Calculated properties

## trigonal Ti<sub>5</sub>VC<sub>6</sub> (P-3m1, No. 164)
HSEsol results
density of electronic states g(E) within roughly 0.4 eV on either side of the Fermi level: 0.168 states/eV per atom

## tetragonal CaCuGaAl<sub>2</sub> (I4mm, No. 107)
r2SCAN results
density of electronic states g(E) within roughly 0.2 eV on either side of the Fermi level: 0.320 states/eV per atom
direction-averaged Drude plasma frequency: 5.862 eV
ω<sub>p</sub> (basal plane): 5.752 eV
c-axis unscreened plasma energy: 6.075 eV
direction-averaged ρλ: 12.92 10⁻¹⁶ Ω m²
basal-plane resistivity scaling figure of merit (ρ<sub>0λ</sub>): 13.21 10⁻¹⁶ Ω m²

## rhombohedral NiZrO<sub>3</sub> (R-3, No. 148), +1.5% biaxial strain in the (10-10) plane, other dimensions held
MACE-MPA-0 (machine-learned potential) results
energy relative to the unstrained structure: 5.179 meV per atom
avg. in-plane stress (+ = tension): 4.478 GPa

## cubic PdGeTe (F-43m, No. 216)
r2SCAN results
enthalpy of formation: -0.2 eV per atom

## cubic Sr<sub>2</sub>PtPd (Fm-3m, No. 225)
PBEsol results
remark: without LO-TO splitting
highest phonon wavenumber at q = 0 (without LO–TO splitting): 144 cm-1

## monoclinic Mg<sub>2</sub>Al<sub>3</sub>GaO<sub>8</sub> (Cm, No. 8)
MACE-MPA-0+D3(BJ) (machine-learned potential) results
atomic volume: 9 A^3/atom

## orthorhombic AgInSb (Fmmm, No. 69)
PBEsol results
remark: without LO-TO splitting
highest phonon wavenumber at q = 0 (without LO–TO splitting): 171 cm-1

## rhombohedral Ta<sub>2</sub>IrCo<sub>3</sub> (R-3m, No. 166)
PBEsol+SOC results
density of electronic states g(E) within roughly 0.2 eV on either side of the Fermi level: 1.342 states/eV per atom
largest on-site spin moment: 0.677 μ_B
maximum absolute site-resolved orbital moment m<sub>orb</sub>: 0.049 μ_B

## tetragonal Hg<sub>4</sub>ZnS<sub>5</sub> (I-4m2, No. 119), +1% uniaxial strain along [100]
HSE06 results
atomic volume: 25 A^3/atom

## trigonal Cs<sub>2</sub>LiGaCl<sub>6</sub> (P-3m1, No. 164)
PBEsol results
hole conductivity effective mass (directional harmonic mean): 1.941 m_0
G<sub>VRH</sub>: 7.19 GPa
E<sub>Hill</sub>: 18.42 GPa
elastic tensor component C<sub>11</sub>: 28.58 GPa
elastic tensor component C<sub>12</sub>: 9.60 GPa

## tetragonal CaHN (I4mm, No. 107)
r2SCAN results
lowest Γ-point phonon frequency excluding acoustic modes (imaginary reported as negative): 248.5 cm-1
average electronic part of the relative permittivity: 4.185
polarization-averaged long-wavelength refractive index: 2.046

## Mo2Co2PtNi (P4/mmm)
PBEsol results
density of electronic states g(E) within roughly 0.2 eV on either side of the Fermi level: 0.950 states/eV per atom

## cubic NbVMo<sub>2</sub> (F-43m, No. 216)
PBEsol results
elastic tensor component C<sub>44</sub>: 61.87 GPa
direction-averaged Drude plasma frequency: 7.722 eV
direction-averaged ρλ: 6.345 10⁻¹⁶ Ω m²
Poisson's ratio ν<sub>H</sub> in the Hill approximation: 0.343
polycrystalline longitudinal sound velocity: 6.152 km s⁻¹
S-wave velocity of the polycrystalline material: 3.007 km s⁻¹

## orthorhombic GeSnS<sub>2</sub> (Amm2, No. 38)
LDA (VWN) results
remark: doubtful: the gap is so narrow that the bands may be inverted
hole conductivity effective mass (directional harmonic mean): 0.154 m_0

## rhombohedral BaSr<sub>2</sub>I<sub>6</sub> (R-3m, No. 166)
rev-vdW-DF2 results
remark: doubtful: it includes the strain energy of another functional's geometry
enthalpy of formation: -2.0 eV per atom

## trigonal InGaSTe (P-3m1, No. 164), -1.5% biaxial strain in the (0001) plane, other dimensions held
BEEF-vdW results
lowest Γ-point phonon frequency excluding acoustic modes (imaginary reported as negative): 18.75 cm-1